{"formula": "the first transition state in the aqueous cleavage of the Ge-Ge bond of Ge(OH)2-Ge on an edge of a ten-atom cage cut from germanium and capped with H, as on a (100) face (a cluster model of germanium) by HF2⁻", "case": "3 further explicit waters, etchant at 1 mol/L, associative path; at this point: Ge-F forms and H transfer", "xc": "B3LYP-D4/C-PCM", "d(Ge–Ge) for the bond to the leaving group [angstrom]": 2.448, "magnitude of the imaginary vibrational frequency [cm^-1]": 71, "bond-forming Ge–F distance [angstrom]": 2.657, "attack angle relative to the bond to the leaving group [deg]": 90}